DFT results

1. SnZrCl6 (R-3), +0.8% uniaxial strain along [0001]: LDA minimum optical phonon frequency ω_min at the Γ point (imaginary modes negative) 52.75 cm-1
2. Mg4ZnS4Te (Imm2): PET-MAD-S 1.6 (machine-learned potential) minimum optical phonon frequency ω_min at the Γ point (imaginary modes negative) 54.05 cm-1
3. Ga2AlP2N (Cm): LDA minimum optical phonon frequency ω_min at the Γ point (imaginary modes negative) 109.1 cm-1
4. Sn3MnO (No. 221): PBEsol minimum optical phonon frequency ω_min at the Γ point (imaginary modes negative) -55.42 cm-1
5. BiSbO4 (No. 88): HSE06 minimum optical phonon frequency ω_min at the Γ point (imaginary modes negative) 61.34 cm-1
6. LiO (P42/mnm): PBEsol minimum optical phonon frequency ω_min at the Γ point (imaginary modes negative) 115.6 cm-1
7. Rb2GeF4Br2 (No. 139): PET-MAD-S 1.6+D3(BJ) (machine-learned potential) minimum optical phonon frequency ω_min at the Γ point (imaginary modes negative) 16.31 cm-1
8. YRh2GeAs (I4mm): r2SCAN minimum optical phonon frequency ω_min at the Γ point (imaginary modes negative) 112.6 cm-1
9. ilmenite TiFeO3 (No. 148): r2SCAN minimum optical phonon frequency ω_min at the Γ point (imaginary modes negative) 167.7 cm-1
10. ordered Hf0.5Ti0.5Se2 (No. 10): rVV10 minimum optical phonon frequency ω_min at the Γ point (imaginary modes negative) -82.88 cm-1
11. V4MoC4 (I4/m): PET-OMAD-S (machine-learned potential) minimum optical phonon frequency ω_min at the Γ point (imaginary modes negative) 134.1 cm-1
12. SrAg2Se2 (No. 139): PBEsol minimum optical phonon frequency ω_min at the Γ point (imaginary modes negative) 48.17 cm-1